Calculated properties

Task: estimate the r²SCAN result for Ba4Bi3SnO12 in Im-3m.
Answer: width of the clear window above the lowest plasmon 0.00 eV, width of the hyperbolic range of photon energy 0.00 eV, chroma C* 16, lightness L* 34, redness a* -7 and yellowness b* -15

Task: estimate the r²SCAN result for Pt9 Rb10 S14 in R3m.
Answer: volume 28 Å³ per atom

Task: estimate the r²SCAN result for the (123) surface of Sn4Sb in I41/a.
Answer: work function 4.2 eV

Task: estimate the r²SCAN result for Dy1 Fe4 Te4 in Cmmm (remark: 4f moments left out).
Answer: largest atomic moment 3.01 μB, magnetisation 0.00 T, size of the spin polarisation at Fermi level 0.00 % and lead of parallel spins over the best other order -11 meV per magnetic atom